Computed values

monoclinic PtNi3Ge2Si2 (Pm), +3% strain along [001], no Poisson relaxation; r2SCAN; density of states N(E) averaged over approximately E_F ± 0.2 eV 0.314 states/eV per atom
ScCl2 (Fm-3m); PBE; density of states N(E) averaged over approximately E_F ± 0.2 eV 1.940 states/eV per atom; mean carrier speed at the Fermi energy 1.121 10⁵ m/s